DFT results

Formula, Symmetry, Theory, Result
LiCu₂I₃, Imm2, DFT-HSE06, computed band gap 3.31 eV
Na₄SiO₄, Cmcm, DFT-HSE06, computed least direct gap 4.84 eV